Calculated properties

Cu2NiGeS4 in Fmm2, No. 42 by HSE06 (remark: doubtful) => highest spin moment of any atom 1.420 μB
SrMnPdAs2 in I-4m2 by HSEsol => highest spin moment of any atom 4.144 μB
MgV2P2O10 in C2/m, No. 12 by PBEsol => highest spin moment of any atom 0.738 μB
SrCrMn2F8 in Cmmm, No. 65 by r2SCAN+rVV10 (remark: not the ground state) => highest spin moment of any atom 4.430 μB
Cd8AlZn15S24 in P3m1, No. 156 by LDA (remark: doubtful) => highest spin moment of any atom 0.000 μB
Ba2Ag2NiO2Se2 in I4/mmm, Sb substituting for Se, 1 in 8 by r²SCAN => highest spin moment of any atom 1.571 μB
(110) SrMnZrN3 surface in P2_1/m, No. 11, 9.0 Å thick by vdW-DF2 => highest spin moment of any atom 1.731 μB
SrPuO4 in R-3m, No. 166 by LDA+U => highest spin moment of any atom 2.498 μB
NaCoF3 in Cmcm, (110) surface, 8.5 Å film by HSE06 => highest spin moment of any atom 2.729 μB
ZrNb2MoS8 in Imm2, No. 44 by HSE06+D3(BJ) => highest spin moment of any atom 0.642 μB
UNI in P4/nmm, No. 129, two-dimensional crystal, layer number N = 1 by rVV10+SOC => highest spin moment of any atom 1.688 μB, largest orbital moment magnitude on any atom 1.803 μB
(11-20) Mn2IrN surface in P-6m2, No. 187, 6.6 Å thick by r²SCAN (remark: doubtful) => highest spin moment of any atom 3.531 μB